{"formula": "a rearranged form of bare C54-TiSi2(001), after adsorbing 15.3 Br per nm²", "case": "1.57 nm² cell", "xc": "r²SCAN+rVV10", "remark": "a lower structure may exist; a rebuilt layer, which a real surface needn't reach; r2SCAN+rVV10's magnetism here may be an artefact", "mean Bader charge before the modification (surface Ti bonded to 1 Br of the added atoms) [e]": 1.26, "mean Bader charge after the modification (surface Ti bonded to 1 Br of the added atoms) [e]": 1.33, "mean length of the intact back bonds to Si, Ti before the modification (surface Ti bonded to 1 Br of the added atoms) [Å]": 2.694, "mean length of the intact back bonds to Si, Ti after the modification (surface Ti bonded to 1 Br of the added atoms) [Å]": 2.719}
{"formula": "interstitial H near the interface of SiO2 on relaxed Si0.25Ge0.75(001)", "case": "amorphous SiO2 layer, 1.5 Å away from interface 2, bonded to 1 oxygen when the charge is +1 and to 1 silicon when it is -1", "xc": "TASK", "remark": "one site in one model; the H stays a proton, with its electrons on the stack's own atoms; its depth differs with its charge; the same calculation in HSE06 missed its lab check", "effective correlation energy U (charge 0) [eV]": -0.26}
{"formula": "wurtzite aluminum nitride", "sg": "P63mc", "case": "(O_N + Ti_Al) complex, charge state 0, S = 1, approximately Cs symmetry", "xc": "PBEsol on HSE06 geometries", "net spin on all the Al atoms [electrons]": 0.22, "net spin on all the N atoms [electrons]": 0.20, "net spin on all the O atoms [electrons]": 0.09, "net spin on all the Ti atoms [electrons]": 1.49}
{"formula": "oxygen vacancy with 2 incorporated fluorine atoms near the interface of amorphous HfO2 on amorphous InGaZnO4", "case": "d_int = 2.0 Å (in a-InGaZnO4, from interface #2)", "xc": "r2SCAN meta-GGA", "remark": "one site in one model; not checked against measurements", "binding energy (positive if bound) relative to 2 free F atoms (charge 0 before and after) [eV]": 9.44}
{"formula": "hydroxylated monoclinic HfO2(-111), with 2.3 terminal OH and 2.3 bridging OH per nm²", "case": "one impact of a neutral 50 eV Ar atom, incident along the normal, aimed at a point 0.1 Å from the highest Hf atom, on a line that passes 1.78 Å from O 0.7 Å below the top and 0.10 Å from Hf 1.7 Å below the top, slab at 0 K, at the moment of the greatest force on the projectile", "xc": "PBEsol on r²SCAN geometries", "remark": "not checked against measurements; the pseudopotentials make the closest collision's repulsion too high; one trajectory, not a mean", "potential energy (relative to the slab at rest and the projectile far away) [eV]": 39.58}
{"formula": "a-Si3N4 surface model with 4.3 NH2 sites and 4.3 NH sites per nm²", "case": "etch step (*N)SiF3 + HF(g) → *NH + SiF4(g) (HF breaking the last Si-N back bond; once the site has reacted with 2 HF), at the Si atom initially coordinated to three F at 1.57, 1.58 and 1.59 Å and one N at 1.68 Å, breaking the 1.68 Å bond, 1.16 nm² supercell", "xc": "HSE06-D3(BJ)//r²SCAN+rVV10", "remark": "its edge-sharing tetrahedra may be unusually reactive; one patch of a glass that a learned potential made; one site of one small amorphous model; the reference surface relaxed to a lower form; the surface is metastable, as it has a lower form", "calculated gap of the thin slab with its surface states (after the step, with any gaseous product gone) [eV]": 4.64, "highest occupied level of the slab (after the step, with any gaseous product gone, relative to vacuum) [eV]": -5.45, "lowest unoccupied level of the slab (after the step, with any gaseous product gone, relative to vacuum) [eV]": -0.80}
{"formula": "cubic scandium oxide", "case": "(N_O + Zr_Sc) complex, q = 0, 6-fold coordinated Sc site, host Sc–O bond lengths 2.08–2.16 Å", "xc": "r2SCAN meta-GGA", "remark": "such values missed their lab check", "initial-state O 1s binding-energy shift from the perfect crystal (mean over 2 atoms 2.3 Å from the defect's centre) [eV]": 0.17, "initial-state O 1s binding-energy shift from the perfect crystal (one atom 2.5 Å from the defect's centre) [eV]": 0.26, "initial-state O 1s binding-energy shift from the perfect crystal (one atom 2.6 Å from the defect's centre) [eV]": 0.26, "initial-state O 1s binding-energy shift from the perfect crystal (one atom 3.0 Å from the defect's centre) [eV]": 0.17, "initial-state O 1s binding-energy shift from the perfect crystal (one atom 3.1 Å from the defect's centre) [eV]": -0.07, "initial-state O 1s binding-energy shift from the perfect crystal (one atom 3.3 Å from the defect's centre) [eV]": -0.09}
{"formula": "reaction SiN(CH3)2* → N(CH3)2* + Si* on Ru/Si-terminated CsCl-type RuSi(110) precovered with 14.4 Si per nm²", "case": "slab cell with a surface area of 0.97 nm²", "xc": "harmonic transition-state theory on r²SCAN+rVV10//rev-vdW-DF2", "remark": "the same calculation in rev-vdW-DF2 missed its lab check on clean surfaces' barriers; the surface itself rearranges; an adsorbed state may be short-lived", "log10 of the backward rate constant in s⁻¹ (300 °C, per site at unit coverages)": 5.3}